orthorhombic BaSr2Zr2SnO9 (Cmmm) / PBE (remark: doubtful) / hole mass (harmonic mean over directions): 1.214 m_e
rhombohedral ordered Sc0.375Ga0.125Al0.5N (R-3m) / PBE / hole mass (harmonic mean over directions): 0.437 m_e / energy of mixing from ScAlN2 and GaAlN2 in the R-3m structure: 7.532 meV/atom
orthorhombic ordered WS1.5Te0.5 (Pmc21) / PBE+D3(BJ) / hole mass (harmonic mean over directions): 0.835 m_e
TiGeSi2O8 (C2) / r2SCAN+D3(BJ)-ATM / hole mass (harmonic mean over directions): 2.580 m_e
tetragonal AgBiMo2O8 (I-4) / r²SCAN (remark: doubtful) / hole mass (harmonic mean over directions): 5.834 m_e
tetragonal HfGeSi2O8 (I-4m2) / PBEsol / hole mass (harmonic mean over directions): 2.066 m_e
rhombohedral ordered LiTa0.5Nb0.5O3 (R-3) / MS2 (remark: doubtful) / hole mass (harmonic mean over directions): 1.786 m_e
monoclinic ordered Sn0.25Ge0.75S0.375Se0.625 (Pm), nanosheet, 1 ML / rev-vdW-DF2 / hole mass (harmonic mean over directions): 0.322 m_e
triclinic TiGeSi2N4O2 (P1) / PBEsol (remark: doubtful) / hole mass (harmonic mean over directions): 1.795 m_e
YSc3In4Al4N12 (P3m1) / r²SCAN / hole mass (harmonic mean over directions): 0.727 m_e / energy of mixing from ScInAlN3 and YInAlN3 in the P3m1 structure: 8.719 meV/atom
tetragonal AlSnN2Br (I-4m2) / PBEsol (remark: doubtful) / hole mass (harmonic mean over directions): 0.950 m_e
monoclinic ScIn2Al2GaN6 (Cm) / rev-vdW-DF2 / hole mass (harmonic mean over directions): 0.914 m_e